Simulation summary

With optB88-vdW//r2SCAN+rVV10, we obtain for the reaction [C6H6N]* + Ru(tmm)(CO)3 → [C6H6N]Ru(tmm)(CO)2* + CO (Ru(tmm)(CO)3 = tricarbonyl(trimethylenemethane)ruthenium) at a full inhibitor layer of aniline (bound by aniline + OH* → C6H6N* + H2O; 4.2 per nm²), less one molecule per cell, on amorphous HfO$_2$ with 6.7 OH per 100 Å² of surface (lateral cell area: 1.19 nm²) (remark: not checked against measurements; from a constrained structure, not a true saddle; one patch of a glass that a learned potential made) an apparent activation energy relative to the separated reactants of 1.65 eV and an E$_a$ from the adsorbed state of 2.35 eV.
With r2SCAN on r2SCAN+rVV10 geometries, we obtain for the reaction Si-O + H2O → Si-OH + H-O of one molecule with one Si-O bond in Si$_{27}$C$_{18}$O$_{45}$H$_{54}$ supercell representing low-k OSG (SiCOH) with 2 terminal methyls per 3 Si (lowest value found among bonds of this type) (remark: barely checked against measurements; the glass is a bond-switching model; probably about 0.2 eV too low, to judge by coupled cluster on molecules) a transition-state energy relative to the gas-phase molecule and pristine glass of 1.02 eV.
With r2SCAN+rVV10, we obtain for the reaction O-[C3H9Si]* + MoO2Cl2 → O-MoOCl2(O[C3H9Si])* at a full inhibitor layer of (dimethylamino)trimethylsilane (bound by SiMe3(NMe2) + H* → SiC3H9* + C2H7N; 2.7 per nm²) on amorphous MoO3 with 4.1 OH per nm² (a model of molybdenum's native oxide) (1.46 nm² cell) (remark: not checked against measurements; from a constrained structure, not a true saddle; one patch of a glass that a learned potential made) an apparent activation energy relative to the separated reactants of 0.41 eV and an E$_a$ from the adsorbed state of 0.93 eV.
With ωB97M-V//r2SCAN+rVV10, we obtain for the reaction [C4H12NSi]* + Ru(EtCp)2 → EtCp* + [C4H12NSi]Ru(EtCp)* (Ru(EtCp)2 = bis(ethylcyclopentadienyl)ruthenium) at a full inhibitor layer of bis(dimethylamino)dimethylsilane (bound by SiMe2(NMe2)2 + H* → SiC4H12N* + C2H7N; 2.3 per nm²) on hydroxylated monoclinic ZrO2(-111), with 4.5 bridging OH per nm² (1.33 nm² cell) (remark: not checked against measurements; from a constrained structure, not a true saddle; the reference layer relaxed to a lower form) an apparent activation energy relative to the separated reactants of 5.13 eV and an E$_a$ from the adsorbed state of 5.80 eV.
With rev-vdW-DF2//r2SCAN+rVV10, we obtain for the reaction Hf(OtBu)4 → Hf(OtBu)3* + OtBu* (Hf(OtBu)4 = tetrakis(tert-butoxo)hafnium) at a full inhibitor layer of butanal (bound by butanal → C4H7O* + ½ H2; 3.8 per nm²) on clean Ru(0001) surface (lateral cell area: 1.57 nm²) (remark: not checked against measurements; the inhibitors move aside, over an unknown barrier) an apparent activation energy relative to the separated reactants of 2.59 eV, an E$_a$ from the adsorbed state of 3.50 eV, an E$_{TS}$(inhibited) − E$_{TS}$(uninhibited), each at its best site of 4.25 eV and a reaction energy before product desorption, relative to the separated reactants of 1.10 eV.
Calculations on the reaction [C5H7O2]* + Mo(cht)(CO)3 → [C5H7O2]Mo(cht)(CO)2* + CO (Mo(cht)(CO)3 = tricarbonyl(cycloheptatriene)molybdenum) at a full inhibitor layer of acetylacetone (enol) (bound by Hacac → C5H7O2* + ½ H2; 3.3 per nm²) on clean Mo(110) surface (lateral cell area: 1.54 nm²) with optB88-vdW//r2SCAN+rVV10 (remark: not checked against measurements; an unconfirmed saddle) yield an apparent activation energy relative to the separated reactants of 1.34 eV and an E$_a$ from the adsorbed state of 2.15 eV.
Calculations on the reaction Si-O + HF → Si-F + H-O of one molecule with one Si-O bond in amorphous SiO_x (x = 1.5) in a supercell of composition Si$_{44}$O$_{66}$ (one typical site, bond length 1.63 Å, attacked Si bound to 3 O and 1 Si, leaving O bound to 2 Si with a bond angle of 146°) with PBE0-D3(BJ) on r2SCAN+rVV10 geometries (remark: barely checked against measurements; the glass is a bond-switching model; probably about 0.2 eV too low, to judge by coupled cluster on molecules) yield a transition-state energy relative to the gas-phase molecule and pristine glass of 1.19 eV and an E$_{TS}$ − E(lowest state of the molecule beside the bond) of 1.52 eV.
Calculations on the reaction MoO2Cl2 → MoCl* + O* + O* + Cl* (in which further bonds part too) on clean W(110) surface (lateral cell area: 1.13 nm²) with optB88-vdW//r2SCAN+rVV10 (remark: r2SCAN+rVV10 missed its lab check on barriers; a higher saddle may lie on the way; a lower path may exist; other bonds change too) yield an apparent activation energy relative to the separated reactants of -4.29 eV and a greatest barrier out of a local minimum on the reaction path of 0.25 eV.